Calculations on ruthenium at an interstitial site in Zr (space group P6₃/mmc) with PBEsol on r²SCAN geometries (remark: not checked against measurements) yield a solution energy (against bulk Ru) of 0.86 eV.
Calculations on one CO molecule in densified non-crystalline SiO₂ (site of lowest insertion energy in one supercell, nearest atom of the unperturbed glass 2.56 Å from its center, tightest contact C–O 2.69 Å) with r²SCAN+rVV10 (remark: not checked against measurements; the glass is a bond-switching model) yield a solution energy (from the free gas, negative if bound) of -0.10 eV and a zero-point correction to the solution energy of 0.05 eV.
Calculations on interstitial B in RhSi (space group Pnma) (most stable site, B taken from α-rhombohedral B) with r²SCAN+rVV10 on rescaled r²SCAN geometries (remark: not checked against measurements) yield a solution energy (without zero-point energy) of 1.40 eV.
With r²SCAN on rescaled RPBE geometries, we obtain for B trapped at a vacancy in Co (space group Fm-3m) (ferromagnetic, B next to 12 Co, including the vacancy's formation, B taken from B2H6 with release of H2) (remark: not checked against measurements; this functional tends to overestimate metals' moments) a solution energy (without zero-point energy) of 1.59 eV and a solution energy (with zero-point energy from RPBE) of 1.17 eV.